compound; case; method; remark; energy above the wurtzite phase [meV per formula unit]
(Mg, Si) co-doped layered hexagonal AlN with 12.5% Mg and 12.5% Si on the cation sites, layers held flat; fully relaxed, single Al36Mg6Si6N48 SQS; HSE06 on r2SCAN+rVV10 geometries; not checked against measurements; 219.0
magnesium-doped ZnO, rocksalt phase, doping level 58.3% of cation sites; fully relaxed, single Mg28Zn20O48 SQS; r2SCAN+rVV10; this method missed its lab check; -89.2
zb-ZnO:Mg with Mg on 16.7% of cation sites; fully relaxed, single Zn40Mg8O48 SQS; r2SCAN+rVV10; not checked against measurements; 22.3
zb-Al0.83Sc0.17N:Gd with Gd on 16.7% of cation sites; fully relaxed, single Al32Sc8Gd8N48 SQS; HSE06 on r2SCAN+rVV10 geometries; not checked against measurements; 102.8
ZnO in the flat-layer P6_3/mmc-type hexagonal structure (planarity imposed), cation sites 4.17% occupied by Sc and 2.08% vacant for charge neutrality; fully relaxed, single Zn45Sc2O48 SQS; HSE06 on r2SCAN+rVV10 geometries; not checked against measurements; 98.0
layered hexagonal (held flat) GaN with Zn on 25% of the cation sites and Hf on 25% of the cation sites; stress-free, one quasi-random Ga24Zn12Hf12N48 cell; DFT (r2SCAN); not checked against measurements; 201.0
layered hexagonal (held flat) AlN with Zn on 16.7% of the cation sites and Hf on 16.7% of the cation sites; stress-free, one quasi-random Al32Zn8Hf8N48 cell; r2SCAN+rVV10; not checked against measurements; 161.1
zinc blende ZnO with uncompensated vacancies on 4.17% of the O sites; variable-cell relaxation to zero stress, Zn48O46 supercell; DFT (PBEsol); not checked against measurements; 14.0